Simulation summary

When the reaction O-[C3H9Si]* + Hf(NMe2)4 → O-Hf(NMe2)3* + [C3H9Si]NMe2 (Hf(NMe2)4 = tetrakis(dimethylamido)hafnium) at a full inhibitor layer of (dimethylamino)trimethylsilane (bound by SiMe3(NMe2) + H* → SiC3H9* + C2H7N; 3.3 per nm²) on Si0.5Ge0.5(100), with OH on each dimer's Si and H on its Ge, on alternate sides of the row (1.22 nm² cell) is calculated with HSE06-D3(BJ)//r2SCAN+rVV10 (remark: not checked against measurements; from a constrained structure, not a true saddle; one random arrangement of the alloy), the transition-state energy referenced to the reactants at infinite separation is 2.69 eV and the ΔE‡ (from the adsorbed state) is 3.31 eV.

We ran rev-vdW-DF2//r2SCAN+rVV10 on the reaction ZrCp(NMe2)3 → C11H22N3Zr* + H* (by C-H scission; ZrCp(NMe2)3 = (cyclopentadienyl)tris(dimethylamido)zirconium) at a full inhibitor layer of butanethiol (bound by BuSH → C4H9S* + ½ H2; 6.1 per nm²), less one molecule per cell, on W (110), bare (1.48 nm² periodic slab model) (remark: not checked against measurements; from a constrained structure, not a true saddle; the reference layer relaxed to a lower form) and found that its transition-state energy referenced to the reactants at infinite separation is 4.74 eV, its ΔE‡ (from the adsorbed state) is 5.29 eV and its shift of the transition-state energy by the inhibitor, inhibited less uninhibited surface, each at its best site is 7.70 eV.